formula & symmetry & system & functional & remark & result \\
\hline
gallium arsenide & F$\bar{4}$3m, cubic & uniaxial strain ε$_{zz}$, z ⊥ (111), ε$_{xx}$ = ε$_{yy}$ = ε$_{xy}$ = 0 & RPBE & not checked against measurements; in r2SCAN an instability sets in before the peak & theoretical strength in uniaxial strain, taken at the first true-stress peak 9.39 GPa; nominal tensile strain at the stress maximum 13.8 % \\
oxygen interstitial (O_i) in amorphous InGaZnO$_4$ & - & at a site where it rests at charge 0 as a peroxide ion, with O bonded to Ga at 1.99 Å, Zn at 2.06 Å, In at 2.30 Å, and O bonded to Zn at 1.99 Å, Zn at 2.20 Å, Fermi level at the conduction band minimum, against ½O2 & hybrid DFT (HSE06) & a learned potential made the glass; not checked against measurements, and a related check on crystals missed; one site in one model & ΔE$_f$ (charge 0) 1.11 eV; ΔE$_f$ (charge -2) -1.51 eV \\
a Si dangling bond (backed by two N and one O) with added Br near the interface of SiO2 on Si3N4 & - & 0.7 Å into the amorphous Si3N4 from interface 2 & DFT (r2SCAN) & one site in one model; its depth differs with its charge; the site was built around H, so may be tight; a lower structure may be missing; not checked against measurements & binding energy E$_b$ referenced to an isolated Br atom, positive for a bound state, for the Fermi level at the valence band maximum of amorphous Si$_3$N$_4$ 2.14 eV \\
H-terminated Si(111) surface, one H atop each top Si atom, after Cl substitution of 5.2 H nm⁻² & - & 1.15 nm² supercell & HSE06//r2SCAN+rVV10 & r2SCAN+rVV10 missed its lab check on level shifts & ΔV$_{vac}$ relative to the unmodified surface, referenced to the bulk-like potential in the slab interior 0.97 eV \\